Calculated properties

With r2SCAN+U, we obtain for MnV2O6 [#15] an electron effective mass at 10° from [10−1] of 2.8 mₑ, an electron effective mass at 22° from [101] of 6.3 mₑ and an electron effective mass along b of 10 mₑ.

With DFT-r2SCAN, we obtain for HfVAl6 [#123] a bulk resistivity times mean free path along the axis where the product is largest of 40.5 ×10⁻¹⁶ Ω m² and a spin polarization of the current of -4 %.

Calculations on Sr2MgSbO6 [#148] with DFT-r2SCAN yield a Vzz(Sr) of 1.17 ×10²¹ V/m², an asymmetry parameter of the electric field gradient at Sr of 0.01, a magnitude of the Sr quadrupole coupling constant of 8.60 MHz, a highest NQR transition frequency for Sr of 1.43 MHz, a Vzz(Mg) of 0.09 ×10²¹ V/m² and an asymmetry parameter of the electric field gradient at Mg of 0.01.

Calculations on Na4TlIn3O8 [#166] with DFT-r2SCAN yield a m*_DOS (electrons) of 0.30 mₑ, an effective density of states in the conduction band at 300 K of 4.1e+18 cm^-3, an energy distance from the lowest conduction band to the next of 2.83 eV, an effective mass of a hole (m*h) of 4.2 mₑ, a hole density-of-states effective mass of 13 mₑ and an effective valence band density of states (300 K) of 1.2e+21 cm^-3.

Calculations on CrPd3 [#139] with DFT-r2SCAN yield a mean atomic volume of 14.8 Å3/atom.

With DFT-r2SCAN, we obtain for Yb2O2Te [#164] a local magnetic moment on Yb of 0.67 μB and a local magnetic moment on Te of 0.06 μB.

With DFT-r2SCAN, we obtain for Sr2Pt2In [#15] a L* of 78, a CIELAB a* (+ red, − green) of 0.00, a b* value of 4 and a C* of 4.

Calculations on SrHfSi3O9 [#188] with r2SCAN shifted to the HSE06 gap yield a photon energy hν at the 1 per micron onset of direct absorption of 7.19 eV, a calculated optical absorption onset relative to Eg of 0.64 eV, a photon energy hν at the 10 per micron onset of direct absorption of 7.81 eV, a linear absorption coefficient (direct transitions, 589 nm) of 0.00 per μm and an ideal solar cell efficiency η (thickness L = 0.5 μm, direct absorption) of 0.0 %.

With DFT-r2SCAN, we obtain for RhCuAuIn [Pmmm] a nearest-neighbour bond length d(Cu–Au) of 2.72 Å and a nearest-neighbour bond length d(Rh–In) of 2.72 Å.

Calculations on LiY2IrO6 [#14] with DFT-r2SCAN yield a nearest-neighbour bond length d(Ir–O) of 1.93 Å, a nearest-neighbour bond length d(Li–O) of 2.04 Å and a nearest-neighbour bond length d(Y–O) of 2.23 Å.

With r2SCAN+U shifted to the HSE06 gap, we obtain for FeIn2TiO6 [#1] a long-wavelength limit of the optical refractive index n∞ of 2.19, an electronic dielectric constant of 4.79, an index of refraction n for 589 nm light of 2.31, a Δn (long-wavelength limit) of 0.081, a refractive-index anisotropy at 589 nm of 0.109 and a photon energy hν at the 1 per micron onset of direct absorption of 2.34 eV.

Calculations on FrYSe4 [P4/nbm] with r2SCAN+rVV10 yield a Vzz(Fr) of -27.5 ×10²¹ V/m², an asymmetry parameter of the electric field gradient at Fr of 0.00, a Vzz(Y) of 1.88 ×10²¹ V/m², an asymmetry parameter of the electric field gradient at Y of 0.00, a Vzz(Se) of 54.7 ×10²¹ V/m² and an asymmetry parameter of the electric field gradient at Se of 0.09.

With DFT-r2SCAN, we obtain for BaHfOS2 [P4/mmm] a calculated electronic band gap of 1.53 eV.

Calculations on Li2Pd5Sn [#139] with DFT-r2SCAN yield a real relative permittivity (n² − k²) at 633 nm of -3.3 and an Im(ε) at 633 nm of 18.

Calculations on Cs4Cr2S5 [#2] with r2SCAN+rVV10 yield a maximum sphere-projected spin moment of 2.76 μB.

Calculations on BeThN2 [#63] with r2SCAN shifted to the HSE06 gap yield a RI at 589 nm (along a) of 2.93, a RI at 589 nm (along b) of 2.84 and a real part of the refractive index for E ∥ c at 589 nm of 2.74.